DFT results

r2SCAN+rVV10 run on Ba4NTe2 in I4/mmm finished: unscreened free-electron (Drude) plasma energy = 2.45 eV, minimum unscreened plasma energy over polarizations = 1.46 eV, lowest bulk plasmon energy = 1.36 eV, transparency window width above the plasmon energy = 0.04 eV, solar absorptance αs (opaque) = 73 %, visible light transmittance of a 10 nm film = 83 %
r2SCAN meta-GGA run on Cu3Si2 in R-3m, #166 finished: unscreened free-electron (Drude) plasma energy = 7.04 eV, minimum unscreened plasma energy over polarizations = 5.06 eV, lowest bulk plasmon energy = 18.47 eV, −Re(ε)/Im(ε) at a wavelength of 633 nm = 0.57, solar absorptance αs (opaque) = 25 %, visible light transmittance of a 10 nm film = 16 %
r2SCAN meta-GGA run on Sc12Cu6Sn in Im-3 finished: unscreened free-electron (Drude) plasma energy = 1.80 eV, lowest bulk plasmon energy = 13.20 eV, −Re(ε)/Im(ε) at a wavelength of 633 nm = 0.24, solar absorptance αs (opaque) = 43 %, visible light transmittance of a 10 nm film = 27 %, interband ε2 averaged over 800–2500 nm = 39
r2SCAN meta-GGA run on Hf5Ga2Sb in I4/mcm finished: unscreened free-electron (Drude) plasma energy = 2.93 eV, minimum unscreened plasma energy over polarizations = 2.33 eV, lowest bulk plasmon energy = 17.28 eV, solar absorptance αs (opaque) = 48 %, visible light transmittance of a 10 nm film = 31 %, spectral width of the hyperbolic regime = 0.00 eV
r2SCAN meta-GGA run on Zr9Mo4Pd in P63/mmc, #194 finished: unscreened free-electron (Drude) plasma energy = 2.12 eV, lowest bulk plasmon energy = 17.70 eV, −Re(ε)/Im(ε) at a wavelength of 633 nm = 0.15, solar absorptance αs (opaque) = 37 %, visible light transmittance of a 10 nm film = 18 %, spectral width of the hyperbolic regime = 0.00 eV
r2SCAN meta-GGA run on YIn in Pnma, #62 finished: unscreened free-electron (Drude) plasma energy = 2.71 eV, minimum unscreened plasma energy over polarizations = 2.43 eV, lowest bulk plasmon energy = 12.26 eV, −Re(ε)/Im(ε) at a wavelength of 633 nm = 0.16, solar absorptance αs (opaque) = 43 %, visible light transmittance of a 10 nm film = 24 %
r2SCAN meta-GGA run on Y3NiRh in P21/m, #11 finished: unscreened free-electron (Drude) plasma energy = 2.50 eV, minimum unscreened plasma energy over polarizations = 2.16 eV, lowest bulk plasmon energy = 12.53 eV, −Re(ε)/Im(ε) at a wavelength of 633 nm = 0.01, solar absorptance αs (opaque) = 44 %, visible light transmittance of a 10 nm film = 25 %
r2SCAN meta-GGA run on YCuAgSi2 in I-4m2, #119 finished: unscreened free-electron (Drude) plasma energy = 4.58 eV, minimum unscreened plasma energy over polarizations = 4.31 eV, lowest bulk plasmon energy = 15.39 eV, threshold photon energy ħω_ib for interband absorption = 0.37 eV, solar absorptance αs (opaque) = 46 %, visible light transmittance of a 10 nm film = 31 %
r2SCAN meta-GGA run on Cu3Zn in P63/mmc finished: unscreened free-electron (Drude) plasma energy = 8.58 eV, minimum unscreened plasma energy over polarizations = 8.05 eV, lowest bulk plasmon energy = 12.64 eV, −Re(ε)/Im(ε) at a wavelength of 633 nm = 2.2, solar absorptance αs (opaque) = 19 %, visible light transmittance of a 10 nm film = 37 %
r2SCAN meta-GGA run on Zr2Rh2Zn in Immm, #71 finished: unscreened free-electron (Drude) plasma energy = 4.19 eV, minimum unscreened plasma energy over polarizations = 3.46 eV, lowest bulk plasmon energy = 13.49 eV, solar absorptance αs (opaque) = 43 %, visible light transmittance of a 10 nm film = 27 %, spectral width of the hyperbolic regime = 0.00 eV
r2SCAN meta-GGA run on bct tin in I4/mmm, #139 finished: unscreened free-electron (Drude) plasma energy = 11.39 eV, minimum unscreened plasma energy over polarizations = 10.92 eV, lowest bulk plasmon energy = 13.17 eV, −Re(ε)/Im(ε) at a wavelength of 633 nm = 2.2, solar absorptance αs (opaque) = 12 %, visible light transmittance of a 10 nm film = 13 %
r2SCAN meta-GGA run on Zr2MoGa in P4/mmm, #123 finished: unscreened free-electron (Drude) plasma energy = 4.14 eV, minimum unscreened plasma energy over polarizations = 3.31 eV, lowest bulk plasmon energy = 18.05 eV, solar absorptance αs (opaque) = 44 %, visible light transmittance of a 10 nm film = 17 %, spectral width of the hyperbolic regime = 0.00 eV
r2SCAN meta-GGA run on Ca6Mg5Zn in Cmmm, #65 finished: unscreened free-electron (Drude) plasma energy = 5.12 eV, minimum unscreened plasma energy over polarizations = 5.02 eV, lowest bulk plasmon energy = 10.12 eV, −Re(ε)/Im(ε) at a wavelength of 633 nm = 0.58, solar absorptance αs (opaque) = 31 %, visible light transmittance of a 10 nm film = 40 %
r2SCAN meta-GGA run on Ca3Ge5 in Cmcm, #63 finished: unscreened free-electron (Drude) plasma energy = 3.11 eV, minimum unscreened plasma energy over polarizations = 2.65 eV, lowest bulk plasmon energy = 14.28 eV, solar absorptance αs (opaque) = 48 %, visible light transmittance of a 10 nm film = 22 %, spectral width of the hyperbolic regime = 0.00 eV
r2SCAN meta-GGA run on Zr2Ni14Si3 in R-3m, #166 finished: unscreened free-electron (Drude) plasma energy = 2.63 eV, minimum unscreened plasma energy over polarizations = 2.45 eV, lowest bulk plasmon energy = 17.66 eV, −Re(ε)/Im(ε) at a wavelength of 633 nm = 0.45, solar absorptance αs (opaque) = 33 %, visible light transmittance of a 10 nm film = 22 %
r2SCAN meta-GGA run on SrAl3Si in I4mm finished: unscreened free-electron (Drude) plasma energy = 5.15 eV, minimum unscreened plasma energy over polarizations = 3.02 eV, lowest bulk plasmon energy = 13.40 eV, solar absorptance αs (opaque) = 41 %, visible light transmittance of a 10 nm film = 15 %, spectral width of the hyperbolic regime = 0.02 eV
r2SCAN meta-GGA run on RhSi4 in P3121 finished: unscreened free-electron (Drude) plasma energy = 2.28 eV, minimum unscreened plasma energy over polarizations = 2.19 eV, lowest bulk plasmon energy = 19.91 eV, solar absorptance αs (opaque) = 48 %, visible light transmittance of a 10 nm film = 15 %, spectral width of the hyperbolic regime = 0.00 eV
r2SCAN meta-GGA run on hexagonal molybdenum phosphide finished: unscreened free-electron (Drude) plasma energy = 5.51 eV, minimum unscreened plasma energy over polarizations = 5.20 eV, lowest bulk plasmon energy = 1.22 eV, threshold photon energy ħω_ib for interband absorption = 1.13 eV, transparency window width above the plasmon energy = 0.00 eV, solar absorptance αs (opaque) = 50 %
r2SCAN meta-GGA run on Hf2ZrAl2 in P4/mbm, #127 finished: unscreened free-electron (Drude) plasma energy = 4.46 eV, minimum unscreened plasma energy over polarizations = 3.02 eV, lowest bulk plasmon energy = 16.83 eV, solar absorptance αs (opaque) = 46 %, visible light transmittance of a 10 nm film = 35 %, spectral width of the hyperbolic regime = 0.00 eV
r2SCAN meta-GGA run on NiAl3 in P42/n finished: unscreened free-electron (Drude) plasma energy = 4.14 eV, minimum unscreened plasma energy over polarizations = 3.85 eV, lowest bulk plasmon energy = 17.35 eV, −Re(ε)/Im(ε) at a wavelength of 633 nm = 0.48, solar absorptance αs (opaque) = 28 %, visible light transmittance of a 10 nm film = 16 %
r2SCAN meta-GGA run on UVC2 in Pnma, #62 finished: unscreened free-electron (Drude) plasma energy = 2.01 eV, minimum unscreened plasma energy over polarizations = 1.90 eV, solar absorptance αs (opaque) = 47 %, visible light transmittance of a 10 nm film = 25 %, interband ε2 averaged over 800–2500 nm = 37
r2SCAN meta-GGA run on YZr2 in Cmcm, #63 finished: unscreened free-electron (Drude) plasma energy = 2.60 eV, minimum unscreened plasma energy over polarizations = 1.56 eV, lowest bulk plasmon energy = 14.78 eV, −Re(ε)/Im(ε) at a wavelength of 633 nm = 0.17, solar absorptance αs (opaque) = 39 %, visible light transmittance of a 10 nm film = 20 %
r2SCAN meta-GGA run on Sc2ZrPt3 in Cmmm finished: unscreened free-electron (Drude) plasma energy = 6.30 eV, minimum unscreened plasma energy over polarizations = 5.78 eV, lowest bulk plasmon energy = 2.60 eV, transparency window width above the plasmon energy = 0.00 eV, −Re(ε)/Im(ε) at a wavelength of 633 nm = 0.83, solar absorptance αs (opaque) = 35 %
r2SCAN meta-GGA run on Y2CuGe6 in Amm2, #38 finished: unscreened free-electron (Drude) plasma energy = 3.97 eV, minimum unscreened plasma energy over polarizations = 2.87 eV, lowest bulk plasmon energy = 15.94 eV, −Re(ε)/Im(ε) at a wavelength of 633 nm = 0.24, solar absorptance αs (opaque) = 36 %, visible light transmittance of a 10 nm film = 21 %
r2SCAN meta-GGA run on Ni2Rh4Sn2B in I4/mmm finished: unscreened free-electron (Drude) plasma energy = 2.57 eV, minimum unscreened plasma energy over polarizations = 2.36 eV, lowest bulk plasmon energy = 15.63 eV, −Re(ε)/Im(ε) at a wavelength of 633 nm = 0.25, solar absorptance αs (opaque) = 37 %, visible light transmittance of a 10 nm film = 21 %
r2SCAN meta-GGA run on BaLaMg10 in Pmmm finished: unscreened free-electron (Drude) plasma energy = 3.46 eV, minimum unscreened plasma energy over polarizations = 2.96 eV, lowest bulk plasmon energy = 9.98 eV, −Re(ε)/Im(ε) at a wavelength of 633 nm = 0.71, solar absorptance αs (opaque) = 31 %, visible light transmittance of a 10 nm film = 24 %
r2SCAN meta-GGA run on Y2Ru2Al in C2/c finished: unscreened free-electron (Drude) plasma energy = 2.77 eV, minimum unscreened plasma energy over polarizations = 2.49 eV, lowest bulk plasmon energy = 13.62 eV, solar absorptance αs (opaque) = 43 %, visible light transmittance of a 10 nm film = 21 %, spectral width of the hyperbolic regime = 0.00 eV
r2SCAN meta-GGA run on FeNi2Au in I4/mmm finished: unscreened free-electron (Drude) plasma energy = 6.19 eV, minimum unscreened plasma energy over polarizations = 5.92 eV, lowest bulk plasmon energy = 10.38 eV, −Re(ε)/Im(ε) at a wavelength of 633 nm = 0.48, solar absorptance αs (opaque) = 32 %, visible light transmittance of a 10 nm film = 18 %
r2SCAN meta-GGA run on BaIn2Ge2 in P-3m1 finished: unscreened free-electron (Drude) plasma energy = 1.69 eV, minimum unscreened plasma energy over polarizations = 1.13 eV, lowest bulk plasmon energy = 11.76 eV, solar absorptance αs (opaque) = 52 %, visible light transmittance of a 10 nm film = 21 %, spectral width of the hyperbolic regime = 0.00 eV
r2SCAN meta-GGA run on AcAgHg in P-6m2, #187 finished: unscreened free-electron (Drude) plasma energy = 4.61 eV, minimum unscreened plasma energy over polarizations = 3.72 eV, lowest bulk plasmon energy = 7.45 eV, −Re(ε)/Im(ε) at a wavelength of 633 nm = 1.1, solar absorptance αs (opaque) = 33 %, visible light transmittance of a 10 nm film = 39 %
r2SCAN meta-GGA run on FeAu5 in P-62m, #189 finished: unscreened free-electron (Drude) plasma energy = 6.66 eV, minimum unscreened plasma energy over polarizations = 6.44 eV, −Re(ε)/Im(ε) at a wavelength of 633 nm = 0.69, solar absorptance αs (opaque) = 30 %, visible light transmittance of a 10 nm film = 30 %, spectral width of the hyperbolic regime = 0.00 eV
r2SCAN meta-GGA run on CoNi2Cu in Pmmm, #47 finished: unscreened free-electron (Drude) plasma energy = 6.71 eV, minimum unscreened plasma energy over polarizations = 6.44 eV, lowest bulk plasmon energy = 11.37 eV, −Re(ε)/Im(ε) at a wavelength of 633 nm = 0.75, solar absorptance αs (opaque) = 28 %, visible light transmittance of a 10 nm film = 23 %